First-principles data

Crystal & System & Method & Remark & Result \\
\hline
unsupported 8-cation-layer (110) slab cleaved from ferroelectric o-ZrO$_{2}$ (Pca21) & polar axis c, with 3 × (O added as a peroxide) on each face per 37 Å² cell & LDA on r2SCAN+rVV10 geometries & not checked against measurements & γ$_{surf}$ (mean of both faces, relative to the crystal and free O2 at 0 K) 1.72 J m-2; formation energy relative to monoclinic P21/c bulk and gas-phase O$_{2}$ at 0 K 537.4 meV per cation; polymorph energy of the bulk from which the slab was cut, measured from the monoclinic (P21/c) bulk 40.1 meV per cation; energy change on O$_{2}$ uptake by the bare film to form peroxide, per oxygen atom added (negative if favored) -0.006 eV; size of the vacuum-level shift from one face to the other 0.00 eV \\
isolated HfO$_{2}$(110) slab of 5 cation layers cleaved from the bulk polar orthorhombic Pmn21 phase & indexed on a 3.4 × 5.1 × 3.8 Å cell, with 2 × (O replaced by 2 F) on each face per 47 Å² cell & LDA on r2SCAN+rVV10 geometries & not checked against measurements & γ$_{surf}$ (mean of both faces, relative to the crystal and free HF and H2O at 0 K) -0.09 J m-2; total energy referenced to the monoclinic (P21/c) bulk crystal and isolated HF and H$_{2}$O at T = 0 K 75.4 meV per cation; polymorph energy of the bulk from which the slab was cut, measured from the monoclinic (P21/c) bulk 101.0 meV per cation; oxygen-to-fluorine substitution energy of the bare film per O replaced by 2 F (reactant HF, byproduct H$_{2}$O, negative if favorable) -2.426 eV; size of the vacuum-level shift from one face to the other 0.00 eV \\
freestanding (101)-oriented tetragonal Hf$_{0.5}$Zr$_{0.5}$O$_{2}$ (P42/nmc) thin film with a thickness of 5 cation layers & indexed on a 3.6 × 3.6 × 5.2 Å cell, Hf and Zr in alternate planes, with 3 NH3 taken up on each face per 45 Å² cell & PBEsol on r2SCAN+rVV10 geometries & not checked against measurements; it may have no barrier to the lower form; only metastable & γ$_{surf}$ (mean of both faces, relative to the crystal and free NH3 at 0 K) 0.27 J m-2; formation energy relative to monoclinic P21/c bulk and gas-phase NH$_{3}$ at 0 K 182.8 meV per cation; adsorption energy per NH$_{3}$ relative to the bare film (negative if favorable) -0.888 eV \\